First-principles data

We ran r²SCAN on Mg6Rh5Sn (Immm) and found that its distance between the nearest magnesium and rhodium atoms is 2.61 Å and its distance between the nearest magnesium and tin atoms is 2.89 Å. We ran HSE on Cs2RaNb2O7 (C2/m) and found that its calculated band gap Eg is 3.66 eV.